Calculated properties

orthorhombic In$_2$AlAsSb$_2$ (space group Imm2, No. 44), (010) face, 6.6 Å film by HSE06@PBE -> ionization potential (IP) 5.1 eV
trigonal GaAlN$_2$ (space group P3m1, No. 156), (11$\bar{2}$0) face, 4.7 Å film by HSE06@PBE -> ionization potential (IP) 6.3 eV
alpha-AlH$_3$, (11$\bar{2}$0) face, 6.7 Å film by revPBE+D3(BJ) -> ionization potential (IP) 6.6 eV
tetragonal KMgAs (space group P4/nmm, No. 129), (100) face, 11.4 Å film by RPBE -> ionization potential (IP) 3.2 eV
rhombohedral NaBiS$_2$ (space group R$\bar{3}$m, No. 166), (11$\bar{2}$0) face, 8.1 Å film by revPBE -> ionization potential (IP) 4.8 eV
orthorhombic Sn$_3$ZnO$_4$ (space group Pmm2, No. 25), isolated sheet, 2 layers by LAK (remark: doubtful) -> ionization potential (IP) 4.0 eV
beta-RuP4 (space group P-1), (001) surface, 11.6 Å film by PBE -> ionization potential (IP) 5.0 eV
rhombohedral Cd$_2$SSe (space group R3m, No. 160), (11$\bar{2}$0) face, 8.4 Å film by PBEsol -> ionization potential (IP) 5.9 eV
orthorhombic WMoO$_6$ (space group Pmc2$_1$, No. 26), isolated sheet, 2 layers by HSE06@PBE (remark: doubtful) -> ionization potential (IP) 10.0 eV
R8 Ge, (11$\bar{2}$0) face, 7.5 Å film, hydrogen-capped by PBE -> ionization potential (IP) 4.7 eV
monoclinic Si$_2$GeN$_4$ (space group P2$_1$/m, No. 11), (010) face, 5.9 Å film by PBE -> ionization potential (IP) 6.2 eV
Ge$_2$PBr, isolated sheet, under +2% of biaxial strain in its plane by PW91 -> ionization potential (IP) 5.5 eV
rhombohedral Al$_5$AsSb$_4$ (space group R3m, No. 160), (11$\bar{2}$0) face, 4.3 Å film by PBE+D3(BJ) -> ionization potential (IP) 5.0 eV
cubic MgTe (space group Fm$\bar{3}$m, No. 225), (001) face, 14.9 Å film by LDA -> ionization potential (IP) 5.1 eV
InAlPAs (space group R3m), (11-20) surface, 12.2 Å film by PBEsol -> ionization potential (IP) 5.2 eV
trigonal InGa$_2$P$_3$ (space group P3m1, No. 156), (11$\bar{2}$0) face, 5.9 Å film by HSE06@PBE -> ionization potential (IP) 5.8 eV